Simulation summary

Formula; Theory; Remark; Log10 of the forward rate constant in s⁻¹ (200 °C); Log10 of the forward rate constant in s⁻¹ (300 °C); Log10 of the forward rate constant in s⁻¹ (400 °C); Log10 of the backward rate constant in s⁻¹ (300 °C, per site at unit coverages)
the reaction Al(CH3CH(CH2)CH3)(Cp)* → Al(CH3CH(CH2)CH3)* + (Cp)* on Al-terminated Al3Ta(110); harmonic transition-state theory on rev-vdW-DF2; this method missed its lab check on barriers; 6.8; 7.8; 8.6; 7.9